Simulation summary

We ran DFT (r2SCAN) on a random zinc-blende Cd0.5Zn0.5Te alloy and found that its mean Bader charge of Zn is 0.62 e, its mean Bader charge of Cd is 0.61 e and its mean Bader charge of Te is -0.61 e.

When a random zinc-blende Zn0.833Mg0.167Se alloy is calculated with DFT (r2SCAN), the mean Bader charge of Zn is 0.84 e, the mean Bader charge of Mg is 1.65 e and the mean Bader charge of Se is -0.97 e.